DFT results

HfNb$_{2}$Pd$_{5}$Pt$_{4}$ (I4/mmm) by r²SCAN => average imaginary part of the interband relative permittivity (800–2500 nm) 22